Calculated properties

Tm2O2Te (P-3m1, No. 164) by r²SCAN (remark: 4f moments left out) → magnetic moment per atom 0.00 μB/atom
Mo2SmSi2C (P4/mmm, No. 123) by r²SCAN → formation energy per atom -0.49 eV atom⁻¹
Hf2Se3S3 (Pm, No. 6) by r2SCAN+rVV10 → magnetic moment per atom 0.00 μB/atom
NHS2F6 (P1) by r2SCAN+D4 → ρ_calc 2.29 g/cm³
AgNCl (Fddd, No. 70) by r2SCAN+rVV10 → magnetic moment per atom 0.00 μB/atom
Ca2EuP2 (P-3m1) by r²SCAN → formation energy per atom -1.33 eV atom⁻¹
KB2F7 (P21/c, No. 14) by G0W0@r2SCAN → lowest direct QP gap from one-shot GW starting from r2SCAN 13.92 eV, energy difference between the lowest direct and fundamental quasiparticle gaps (G₀W₀, r²SCAN starting point) 0.01 eV
Cu2KAs4 (Fddd, No. 70) by r²SCAN → magnetic moment per atom 0.00 μB/atom
CsBaUZrO6 (P-421m) by r²SCAN → ρ_calc 7.24 g/cm³, decomposition energy (negative if stable) 47 meV per atom, crystal binding energy relative to isolated atoms 6.40 eV atom⁻¹
Al5Ni15Ce4 (Cmmm, No. 65) by r²SCAN → ρ_calc 7.65 g/cm³, decomposition energy (negative if stable) 22 meV per atom, crystal binding energy relative to isolated atoms 4.79 eV atom⁻¹, DOS at the Fermi level 1.05 per eV per atom
V2FeS4 (C2/m, No. 12) by r²SCAN → formation energy per atom -1.02 eV atom⁻¹
FeBa3N3 (P63/m, No. 176) by r²SCAN → μ_0M_s 0.00 T, magnitude of the spin polarisation P at the Fermi energy 0.0 %